Simulation summary

Calculations on Pd3Sn2Ge in Pnma with r²SCAN yield a shear modulus of 42 GPa and a Young's modulus of 112 GPa.
With r²SCAN, we obtain for barium tetragermanate in P321 a shear modulus of 49 GPa and a Young's modulus of 126 GPa.
Calculations on K2BiS2 in P-1 with r²SCAN+rVV10 yield a shear modulus of 9 GPa and a Young's modulus of 22 GPa.
With r²SCAN+D4, we obtain for Lu4Hf3Se12 in C2/m a shear modulus of 21 GPa and a Young's modulus of 52 GPa.